DFT results

crystal	system	functional	remark	distance from Mg to its nearest atom [Å]
an extra Mg atom in fluorosilicate glass (SiOF) with 7% F	charge +1, mean over cells' lowest sites	r2SCAN	this method missed its lab check; the glass is a bond-switching model	2.11